DFT results

When ScAu4 in I4/m is calculated with OFR2, the theoretical energy band gap is 0.00 eV.
We ran HSE on a tetragonal InGaBi2(1 1 0) slab in I-42d (slab thickness = 9.2 Å) (remark: doubtful: it includes the strain energy of another functional's geometry) and found that its surface formation energy is 0.32 J/m².
When Pb_Al in cubic La6Al2NO in Fm-3m (1 out of 8) is calculated with GGA-PBEsol, the DOS near EF (about ±0.4 eV) is 0.580 states/eV per atom.
We ran r2SCAN50 on La_Ti in rutile titanium dioxide in P4_2/mnm (25% La doping) (remark: doubtful) and found that its theoretical largest energy gap near the Fermi level is 6.780 eV. In experiments on undoped TiO2 (rutile, P42/mnm), the band gap is 3.03 eV.
We ran HSE on Y substituting for Sc (14-fold site) in Sc4PtCu2Ga in R-3m (1 in 16) and found that its substitution energy is 0.27 eV.
When orthorhombic Hf3Zr2MnGaSb2 in Amm2 is calculated with GGA-PBEsol, the net magnetization is 0.36 Bohr magnetons per atom.
We ran HISS on Mg_Mn (site 2 of 2) in rhombohedral CaMn2SnO6 in R3 (1 out of 8) and found that its theoretical largest energy gap near the Fermi level is 2.642 eV, its theoretical E_gap (HOMO-LUMO) is 2.642 eV, its net μ_spin per cell is 27 μ_B and its max. atomic spin moment ms is 4.357 μ_B.
When a tetragonal Nb8Au(1 0 1) slab in I4/mmm (slab thickness = 6.4 Å) is calculated with HSE, the DOS near EF (about ±0.2 eV) is 0.779 states/eV per atom.
When the (100) surface of Mg2InBi in Pmmn (8.0 Å film) is calculated with r2SCAN+D4+SOC, the surface formation energy is 0.36 J/m².
When monoclinic Al4Se5S in Cm is calculated with LMBJ, the hole effective mass mh* harmonically averaged over directions is 0.837 m₀.
When an orthorhombic neptunium(0 0 1) slab in Pnma (slab thickness = 8.3 Å) is calculated with r²SCAN, the average nearest-neighbor distance ⟨dNN⟩ is 2.399 Å, the distance between the top and bottom atomic planes of the slab is 8.005 Å and the shortest interatomic distance is 2.318 Å.
When a rutile chromium dioxide(1 0 0) slab in P4_2/mnm (slab thickness = 4.4 Å) is calculated with vdW-DF-cx, the surface formation energy is 1.37 J/m².
When orthorhombic Mg2Zr2PdPt3 in Imm2 is calculated with SevenNet-l3i5 (machine-learned potential), the cell volume per atom is 18.4 Å³/atom.
When Rh_Fe in cubic CoFe in Pm-3m (1 out of 16) is calculated with DFT-LDA, the DOS near EF (about ±0.4 eV) is 1.008 states/eV per atom, the spin polarization near the Fermi level is -59.00 %, the net μ_spin per cell is 66.97 μ_B and the max. atomic spin moment ms is 2.592 μ_B.
When a sheet of rhombohedral BaBi2O4 in R-3m (1L) is calculated with GGA-PBEsol, the theoretical lowest direct band-gap energy E_dir is 3.083 eV.
We ran DFT-LDA on an AlB2-type yttrium diboride(10-11) slab (slab thickness = 6.8 Å) (remark: doubtful: it includes the strain energy of another functional's geometry) and found that its surface formation energy is 2.16 J/m².
We ran GGA-PBEsol on neutral V_Ge in rhombohedral strontium hexafluorogermanate in R-3 (calculated in a cell of 32 atoms) and found that its theoretical largest energy gap near the Fermi level is 3.431 eV and its theoretical E_gap (HOMO-LUMO) is 1.061 eV.
When the (10-11) surface of Sn3As2S6 in P-3 (8.8 Å film) is calculated with HSE, the surface formation energy is 0.02 J/m².
When Ba2Si in Pnma is calculated with HSE, the theoretical energy band gap is 0.30 eV.
When Nb_Hf in cubic HfIrCu4 in F-43m (1 out of 4) is calculated with BEEF-vdW, the substitution energy is 0.80 eV.
When a neutral Al vacancy (site 3 of 3) in Cu2GaAl3 in P-4m2 (48-atom cell) is calculated with r²SCAN, the average outward displacement of the defect's nearest neighbors is 0.001 Å and the largest atomic shift in the host crystal is 0.033 Å.
We ran HSE03 on a ThCr2Si2-type RbCo2Se2(1 0 0) slab in I4/mmm (slab thickness = 7.6 Å) and found that its theoretical energy band gap is 0.00 eV.
We ran BEEF-vdW on Be_Bi (3-fold site) in laitakarite (Bi4Se3) in R-3m (1 out of 16) (remark: doubtful: the moment doesn't fit the electron count, so bands are partly filled on this k-mesh) and found that its net μ_spin per cell is 0.655 μ_B and its max. atomic spin moment ms is 0.074 μ_B.
We ran DFT-LDA on TaNb2W8 in C2/m and found that its DOS near EF (about ±0.4 eV) is 0.441 states/eV per atom.